Task: estimate the r2SCAN meta-GGA result for FrIn3 [I-4m2].
Answer: energy above hull 0.0 meV/atom, density 6.46 g/cm³ and formation energy with spin-orbit coupling -0.258 eV/atom